DFT results

At the a mean-field microkinetic model on rev-vdW-DF2 (worse than guessing on published processes) level, thermal ALD of Mo on Mo(110) from MoH2(EtCp)2, then O2, then H2 (doses: 10 Pa for 2 s then 100 Pa for 10 s then 100 Pa for 10 s, with 5 s purges) (remark: this model missed its lab check; the precursor already loosens a ligand as it lands; the model has no sink for the precursor's carbon, so any that stays limits growth; saturation is unsure, as dense layers rebuild the surface; no growth of Mo, with solid MoO2 favoured; that may be false, as this functional puts deposition too far uphill) shows a net number of Mo atoms deposited per unit area per cycle at 100 °C of 0.00 atoms/nm² and a net number of Mo atoms deposited per unit area per cycle at 200 °C of 0.00 atoms/nm².